{"formula": "MgSiAs2", "sg": "R-3m", "xc": "MACE-MPA-0 (machine-learned potential)", "remark": "without LO-TO splitting", "highest optical phonon frequency at Γ [cm^-1]": 280}
{"formula": "GeSe", "case": "sheet, +1% biaxial strain in its plane", "xc": "PBE+D3", "remark": "doubtful", "electron affinity (EA) [eV]": 2.92}
{"formula": "Ni5Al3", "sg": "Cmmm", "xc": "PBEsol", "maximum first-shell bond length around nickel [Å]": 2.947}
{"formula": "hcp Cu", "case": "+2% biaxial strain in the (11-20) plane", "xc": "GFN1-xTB (tight binding)", "strain energy Es [meV atom⁻¹]": 3.186, "average in-plane stress (tensile positive) [GPa]": 1.959}